First-principles data

crystal  space group  system  method  remark  result
Sc2Ti2N3  P-1  S dopant on a N site (S_{N}) (next to 3 Sc and 3 Ti), 1 of 15 replaced  r²SCAN+D3(BJ)-ATM  -  mean density of states in a window of roughly ±0.4 eV centred on EF 0.391 states/eV per atom
Sc2AgZn  P4/mmm  Ta dopant on a Sc site (Ta_{Sc}), 1 of 16 replaced  DFT (r2SCAN)  -  mean density of states in a window of roughly ±0.4 eV centred on EF 0.786 states/eV per atom
HfCo6As4  P-6m2  neutral interstitial O (O_{i}), 33-atom simulation cell  DFT (LDA)  -  mean density of states in a window of roughly ±0.4 eV centred on EF 0.718 states/eV per atom
NbIr  Pmma  Mg substituting for Nb (site 2 of 2), 1 in 12  DFT (r2SCAN)  -  mean density of states in a window of roughly ±0.4 eV centred on EF 0.687 states/eV per atom
MgZnGaAl2  I4mm  In substituting for Al, 1 in 10  hybrid DFT (HSE06)  -  mean density of states in a window of roughly ±0.4 eV centred on EF 0.204 states/eV per atom
Ta2MoSi2C5  P3m1  -  r²SCAN+SOC  -  mean density of states in a window of roughly ±0.4 eV centred on EF 0.405 states/eV per atom
Mg3AgIn  Pm-3m  neutral vacancy on the Mg sublattice (V_{Mg}) (14-fold site), 30-atom simulation cell  DFT (PBEsol)  -  mean density of states in a window of roughly ±0.4 eV centred on EF 0.345 states/eV per atom
Ca2Co4Ge3P  P4mm  -  vdW-DF-C09  -  mean density of states in a window of roughly ±0.4 eV centred on EF 0.625 states/eV per atom; spin polarization near the Fermi level 5.67 %; maximum site-projected spin moment 0.291 Bohr magnetons
LuPtSn  P31m  -  SOGGA11  -  mean density of states in a window of roughly ±0.4 eV centred on EF 0.353 states/eV per atom
Ir3Rh  P6_3/mmc  -  HSEsol  -  mean density of states in a window of roughly ±0.4 eV centred on EF 0.790 states/eV per atom
MnCoPt6  P4/mmm  Cu substituting for Co, 1 in 4  DFT (r2SCAN)  not the ground state  mean density of states in a window of roughly ±0.4 eV centred on EF 0.763 states/eV per atom; spin polarization near the Fermi level -3.33 %; cell spin magnetic moment 29.1 Bohr magnetons; maximum site-projected spin moment 4.170 Bohr magnetons
TiV3S8  Immm  -  DFT (r2SCAN)  -  mean density of states in a window of roughly ±0.4 eV centred on EF 0.658 states/eV per atom
La5Ag2Sn  I4/mcm  neutral vacancy on the Sn sublattice (V_{Sn}), 32-atom simulation cell  hybrid DFT (HSE06)  -  mean density of states in a window of roughly ±0.4 eV centred on EF 0.953 states/eV per atom
TaCrGa  C2/m  Mn dopant on a Cr site (Mn_{Cr}), 1 of 12 replaced  r²SCAN+rVV10  -  mean density of states in a window of roughly ±0.4 eV centred on EF 0.684 states/eV per atom
hcp Cd  P6_3/mmc  neutral interstitial C (C_{i}), 36-atom simulation cell  DFT (LDA)  -  mean density of states in a window of roughly ±0.4 eV centred on EF 0.319 states/eV per atom
Ta8B15P  P-6m2  -  HISS  -  mean density of states in a window of roughly ±0.4 eV centred on EF 0.278 states/eV per atom
VPd5As  P4/mmm  Zn dopant on a Pd site (Zn_{Pd}) (11-fold site), 1 of 20 replaced  r²SCAN+D3(BJ)-ATM  -  mean density of states in a window of roughly ±0.4 eV centred on EF 0.541 states/eV per atom; spin polarization near the Fermi level 49.46 %; cell spin magnetic moment 9.363 Bohr magnetons; maximum site-projected spin moment 2.173 Bohr magnetons
Cu2CdGeSe2Te2  Fmm2  Ag dopant on a Cu site (Ag_{Cu}), 25% Ag doping  DFT (r2SCAN)  -  mean density of states in a window of roughly ±0.4 eV centred on EF 0.110 states/eV per atom
ZrTiCSe  P6_3mc  neutral vacancy on the C sublattice (V_{C}), 32-atom simulation cell  hybrid DFT (HSE06)  -  mean density of states in a window of roughly ±0.4 eV centred on EF 0.348 states/eV per atom
Ta3MoS6Se2  Imm2  neutral vacancy on the Ta sublattice (V_{Ta}) (next to 4 S and 2 Se), 24-atom simulation cell  DFT (r2SCAN)  -  mean density of states in a window of roughly ±0.4 eV centred on EF 0.561 states/eV per atom
Fe2Co3Ge  P-3m1  -  DFT (PBEsol)  -  mean density of states in a window of roughly ±0.4 eV centred on EF 0.968 states/eV per atom; spin polarization near the Fermi level -60.47 %; modulus of rigidity (Hill average) 88.45 GPa; E_VRH 233.0 GPa; elastic stiffness constant C11 365.4 GPa; elastic stiffness constant C12 149.7 GPa
α-Ta2C  P-3m1  In dopant on a Ta site (In_{Ta}), 1 of 18 replaced  AM05  -  mean density of states in a window of roughly ±0.4 eV centred on EF 0.321 states/eV per atom
TiSn2PtSe8  P2/m  -  DFT (LDA)  -  mean density of states in a window of roughly ±0.4 eV centred on EF 0.337 states/eV per atom
Nb6WCN6  P3m1  Ta dopant on a Nb site (Ta_{Nb}) (site 2 of 6), 5.56% Ta doping  DFT (LDA)  -  mean density of states in a window of roughly ±0.4 eV centred on EF 0.169 states/eV per atom
MgTiFe4  F-43m  Zn dopant on a Mg site (Zn_{Mg}), 1 of 4 replaced  DFT (r2SCAN)  doubtful  mean density of states in a window of roughly ±0.4 eV centred on EF 0.779 states/eV per atom; spin polarization near the Fermi level -47.50 %; cell spin magnetic moment 30.23 Bohr magnetons; maximum site-projected spin moment 2.518 Bohr magnetons
SrCu2O3  Cmmm  -  MN15-L  -  mean density of states in a window of roughly ±0.4 eV centred on EF 0.289 states/eV per atom
Co2HfSi2  I4/mmm  Bi dopant on a Si site (Bi_{Si}), 1 of 10 replaced  hybrid DFT (HSE06)  -  mean density of states in a window of roughly ±0.4 eV centred on EF 0.305 states/eV per atom
Ti5Si3O  P6_3/mcm  Zr dopant on a Ti site (Zr_{Ti}) (8-fold site), 5% Zr doping  r²SCAN+D3(BJ)-ATM  -  mean density of states in a window of roughly ±0.4 eV centred on EF 0.503 states/eV per atom
α-Bi  -  substitutional Ni atom (Ni_{Bi}), 1 of 32 replaced  r²SCAN+SOC  -  mean density of states in a window of roughly ±0.4 eV centred on EF 0.370 states/eV per atom
Ta4Mo4S2Se13I  Cm  -  optB88-vdW  -  mean density of states in a window of roughly ±0.4 eV centred on EF 0.456 states/eV per atom
Y6SiTe3S2  C2/m  neutral Si-on-Te antisite defect (Si_{Te}) (site 2 of 2), 36-atom simulation cell  SG4  -  mean density of states in a window of roughly ±0.4 eV centred on EF 0.365 states/eV per atom
Pt3NiCuAl7  Amm2  neutral Al vacancy (site 2 of 5), 24-atom cell  r²SCAN+SOC  -  mean density of states in a window of roughly ±0.4 eV centred on EF 0.416 states/eV per atom